Ni4Al [C2/m], Pb substituting for Al, 1 in 6
functional: r2SCAN
average DOS within approximately ±0.4 eV of the Fermi level: 1.284 states/eV per atom